DFT results

(001)-oriented rock-salt hafnium(IV) carbide surface, 7.0 Å thick; GGA-PBE; work function 3.88 eV; vs expt.: HfC (Fm-3m): work function 3.4 eV
Zr3CN2 (Immm), (010) surface, 9.2 Å film; GGA-PBE; work function 2.45 eV
delta-AuSn (P63/mmc), (10-10) surface, 11.5 Å film; r2SCAN+D3(BJ)-ATM; work function 4.40 eV
(0001)-oriented aluminum monophosphide surface (No. 166), 19.7 Å thick; HSE; work function 4.52 eV
(110)-oriented NiCu$_{3}$ surface (No. 47), 6.1 Å thick; GGA-PBEsol; work function 5.00 eV
HfVS4 (P2/m), sheet, 2 layers; PBE+D3(BJ); work function 5.82 eV
TiSe (P63/mmc), (10-10) surface, 11.6 Å film; r²SCAN; work function 3.87 eV
(11$\bar{2}$0)-oriented Sc$_{2}$Al surface (No. 194), 4.9 Å thick; DFT-LDA; work function 3.51 eV
(111)-oriented fluorite-type cobalt disilicide surface, 9.3 Å thick; GGA-PBE; work function 5.18 eV; vs expt.: CoSi2 (Fm-3m): work function 4.4 eV (approximate mid-value of reported values)
B2 NiMn (Pm-3m), (110) surface, 4.1 Å film; GGA-PBEsol; work function 4.58 eV
(001)-oriented rock-salt thorium nitride surface (No. 225), 10.2 Å thick; r2SCAN+rVV10; work function 2.79 eV; vs expt.: ThN (Fm-3m): work function 3.1 eV
NbWSe$_{4}$ (No. 8), atomically thin sheet, 1-layer-thick film; DFT-LDA; work function 5.63 eV
elemental tantalum, thin film exposing the (110) face, slab thickness of about 14 Å; rSCAN; work function 4.92 eV
Hf3CN2 (P6322), (10-10) surface, 4.7 Å film; r²SCAN; work function 3.90 eV
TiPtSe3Te, As substituting for Te in a sheet, 12.5% As; GGA-PBE (remark: doubtful); work function 4.49 eV
TiBrCl (P4/nmm), (100) surface, 8.8 Å film; DFT-LDA; work function 4.52 eV
(110)-oriented cadmium monoxide surface (No. 225), 10.1 Å thick; DFT-LDA; work function 4.98 eV
HfNbSe$_{4}$, atomically thin sheet; GGA-PBEsol; work function 5.06 eV
(10$\bar{1}$0)-oriented ordered Zr$_{0.5}$Ti$_{0.5}$N surface (No. 166), 4.5 Å thick; RPBE; work function 3.25 eV
titanium disilicide, thin film exposing the (001) face, slab thickness of about 9 Å; GGA-PBE; work function 3.66 eV
(100)-oriented WPt$_{3}$ surface (No. 139), 7.8 Å thick; DFT-LDA; work function 5.70 eV
BaMn2P2 (I4/mmm), (101) surface, 7.2 Å film; GGA-PBEsol; work function 3.95 eV
(001)-oriented tricobalt tetraselenide surface (No. 12), 16.1 Å thick; GGA-PBE; work function 5.02 eV
SbScSe$_{2}$Te (No. 160), atomically thin sheet, 2-layer slab; PBE+D3(BJ) (remark: doubtful); work function 3.83 eV
Sc3Pb (I4/mmm), (100) surface, 4.3 Å film; GGA-PBEsol; work function 3.28 eV
(10$\bar{1}$0)-oriented Li$_{6}$AgZn surface (No. 166), 6.5 Å thick; r²SCAN; work function 2.85 eV
(11$\bar{2}$0)-oriented CSi$_{3}$ surface (No. 156), 10.1 Å thick; optB88-vdW; work function 4.59 eV
(110)-oriented L10 MnGa surface, 5.8 Å thick; GGA-PBE; work function 4.50 eV
(100)-oriented Ag$_{2}$CuSn surface (No. 31), 9.2 Å thick; DFT-LDA; work function 4.86 eV
(100)-oriented Ni$_{3}$IrGe$_{2}$Si$_{2}$ surface (No. 107), 6.9 Å thick; r²SCAN; work function 4.77 eV
(10$\bar{1}$0)-oriented Hf$_{2}$ZrCN$_{2}$ surface (No. 164), 8.4 Å thick; GGA-PBEsol; work function 3.85 eV
(100)-oriented CoCuAl$_{2}$ surface (No. 31), 8.3 Å thick; GGA-PBEsol; work function 4.66 eV